Computed values

## hexagonal Sc-Zr-Al compound ScZr7Al6 (space group P-6m2, No. 187)
DFT (r2SCAN) results
mass density: 5.07 g/cm³
formation energy ΔE_cp relative to the most competing phases: 4 meV/atom
cohesive energy of the solid: 5.17 eV/atom
density of states at the Fermi level: 0.49 per eV per atom

## hexagonal titanium tantalum boride (Ti2TaB6) (space group P6/mmm, No. 191), (10-11) face
DFT (r2SCAN) results
electron work function: 4.0 eV